DFT results

Formula & Case & Theory & Remark & Shortest bond length Al-Al [Å] & Longest bond length Al-Al [Å] & Bond length Al-Cl (to the adsorbate) [Å] \\
\hline
bare Al(111) & surface Al atom (bonded to 9 Al, and to Cl of the adsorbate; 0.2 Å above the adsorbate-free surface's top heavy atom) beside the adsorbed product of the step AlCl3 → AlCl2* + Cl*, coverage 0.91 per nm² & r²SCAN+rVV10 & the product may have lower forms & 2.80 & 2.97 & 2.53 \\